{"compound": "Sc2TlC", "space_group": "P6_3/mmc, hexagonal", "method": "r²SCAN+rVV10", "magnetic moment per atom [Bohr magnetons per atom]": 0.00}